a regular C-C bond with added F near the interface of SiO2 on the polar faces of 4H-SiC (model 4), 1.1 Å into the 4H-SiC from interface 1, the Si face, (0001), of 4H-SiC against SiO2
functional: HISS
remark: one site in one model; the passivant doesn't stay bonded at the defect; its depth differs with its charge; not checked against measurements
reaction energy of defect passivation against molecular F₂, with the Fermi level half the band gap above the 4H-SiC valence band edge (positive if endothermic, negative if exothermic): -1.56 eV
passivation energy E_pass (HF in, 1/2 H₂ out, negative = exothermic) at midgap Fermi level of 4H-SiC: 1.48 eV

In-Ga-Zn oxide (amorphous, 1:1:4 metal atomic ratio), Zn atom (bonded to 4 O at 1.91 to 2.08 Å), quenched structure 5, no defects
functional: r2SCAN
remark: such values missed their lab check; a learned potential made the glass
⁶⁷Zn C_Q: 23.8 MHz
ηQ: 0.65

diamond(111) fully capped with F (one F per top C, 1.0 ML), etch step (*C)3CF + HF(g) → (*C)2CF2 + *CH (HF breaking the C-C back bond), simulation cell of 0.88 nm²
functional: r2SCAN+rVV10
remark: not checked against measurements
pre-reaction adsorption energy (negative = favorable): -0.12 eV
ΔE_rxn from isolated reactants to product: 7.92 eV

cassiterite (stannic oxide), Cr_Sn center, charge +2, spin 1, about C2v symmetry, nucleus: Sn with 6 O at 2.02 to 2.24 Å, 3.58 Å from the atom with the most spin, mean of 2 alike
functional: r2SCAN on HSE06 geometries
spin-up minus spin-down electron count in the atom's Voronoi cell: 0.001 electrons

diamond-cubic Ge [Fd-3m], Sb on Ge's site next to a vacancy of Ge, in its lowest form at each charge
functional: DD-r2SCAN
lowest eigenvalue of the elastic dipole tensor in charge state -2, with the Fermi level at the VBM (positive for lattice expansion): -9.0 eV
middle principal elastic dipole moment at charge -2, Fermi level at VBM (sign convention: positive expands the crystal): -2.0 eV
elastic dipole tensor, max. principal value (q = -2, EF at VBM, > 0 for expansion): -0.5 eV

gaseous ZnMe(SH), name: methyl(sulfanyl)zinc
functional: G0W0@ωB97X-D3(BJ)//ωB97X-D3(BJ)
BE of occupied level 1 (levels counted from the highest, degeneracies grouped): 9.6 eV

non-crystalline In-Ga oxide of metal composition In:Ga = 1:5, Ga atom (with a share of the trapped electrons; neighbours O at 1.81, 1.89 and 1.91 Å; nearest metal In at 2.48 Å; 2.23 Å from the defect) at an O vacancy holding one H (charge -1; as H on metal; the missing O was bonded to 1 In and 2 Ga; nearest metals In at 1.8 Å, Ga at 2.0 Å, Ga at 2.2 Å, Ga at 3.3 Å and Ga at 3.5 Å)
functional: r2SCAN ΔSCF
remark: not checked against measurements; a learned potential made the glass; metals trap two of the electrons, and in HSE06 such forms are almost never as stable as charge +1; without the cell's charged background, about 0.2 eV higher per unit of positive charge
ΔEB(Ga 2p) with respect to the pristine-film Ga average: -0.51 eV

an O vacancy near the interface of amorphous HfO2 on amorphous Al2O3, 0.1 Å into the amorphous Al2O3 from interface 1, at a site bonded to 1 Al + 2 Hf
functional: HSE06
remark: one site in one model; the glass itself may hold the carrier; the defect moves or rebonds away from this site; a lower structure may be missing; this method missed its lab check
(+2/-1) charge transition level above the a-HfO₂ VBM: 4.89 eV
trap level (+2/-1) below EC of a-HfO₂: 0.66 eV
(+2/-1) charge transition level above the a-Al₂O₃ VBM: 5.04 eV
trap level (+2/-1) below EC of a-Al₂O₃: 0.40 eV

cubic Y2O3 [Ia-3], Fe on Y's site, on the Y site with 6 O neighbours at a mean 2.28 Å, net spin 5 μB at charge 0 and 4 μB at charge -1
functional: DD-r2SCAN
configuration-coordinate difference ΔQ between the q = 0 and q = -1 equilibrium geometries: 1.94 amu^½ Å
max. atomic displacement, 0/-1: 0.19 Å

rearranged bare β-Si₃N₄(0001) after hydrogen adsorption to a coverage of 4.0 nm⁻², reaction 1/2 H2(g) → H(surface), surface area of 1.50 nm² per cell
functional: r2SCAN+rVV10
remark: not checked against measurements; its edge-sharing tetrahedra may be unusually reactive
mean reaction energy between zero coverage and this coverage: -1.43 eV
average reaction energy from 2.7 per nm² to this coverage: -1.43 eV

rutile titania [P4₂/mnm, No. 136], Al_Ti-Hᵢ associate, charge -1, spin 1/2, about C1 symmetry, nucleus: Ti with 6 O at 1.87 to 2.05 Å, 2.89 Å from the atom with the most spin
functional: r2SCAN on HSE06 geometries
remark: hardly checked against measurements for such a metal; much of the isotropic part may be the PAW potential's error; the orbital term is left out, and may be large; in a test radical the isotropic part was over 25% off the all-electron value
isotropic part of the ⁴⁷Ti hyperfine tensor: 0.72 MHz

amorphous In-Zn oxide (In:Zn = 5:1), In atom (bonded to 5 O; 3.86 Å from the defect) at an O vacancy holding two H (charge +2; as one H on metal and a hydroxyl; the missing O was bonded to 2 In and 1 Zn; nearest metals Zn at 1.8 Å, In at 2.2 Å, In at 2.5 Å, In at 3.4 Å and In at 3.4 Å)
functional: HSE06 on r2SCAN geometries
remark: such values missed their lab check, which had only other elements; a learned potential made the glass
¹¹⁵In quadrupolar coupling constant C_Q: 218 MHz

indium gallium zinc oxide [P2/m, No. 10], W_Ga center, Ga and Zn ordered in rows, charge +2, spin 1/2, about Cs symmetry, nucleus: O with 1 W at 1.86 Å and 2 Zn at 2.06 Å, 1.86 Å from the atom with the most spin
functional: HSE06
remark: sensitive to the k-mesh
l = 1 component of the spin population in the atom's PAW sphere: 0.037 electrons

the fourth transition state in the aqueous cleavage of the Si-O bond of Si(OH)3-OB(OH)2 (a cluster model of borosilicate glass) by HF with H3PO4, 3 further explicit waters, etchant at 1 mol/L, its parts already together, associative path; at this point: Si-O breaks
functional: B3LYP-D4/C-PCM
silicon–oxygen separation along the bond to the leaving group: 2.171 Å
abs(ν_imag): 86 cm⁻¹

(100) twin-boundary diffusion of the O vacancy in monoclinic HfO₂, charge state 0
functional: HSE06
remark: the same calculation in r2SCAN missed its lab check
diffusion barrier along [010]: 2.78 eV

hydroxylated α-Al2O3(0001), with 15.3 bridging OH per nm², band of the antisymmetric Al-O stretch of OH bonded to two Al (one mode per cell) at the reacting site after the step Ru(chd)(CO)3 → Ru(chd)(CO)2* + CO (chd = 1,3-cyclohexadiene), 1.4 nm² cell
functional: r2SCAN+rVV10
remark: such values missed their lab check in r2SCAN+rVV10; the product may have lower forms; less sure, as it couples to atoms that were held
harmonic vibrational frequency: 584 cm⁻¹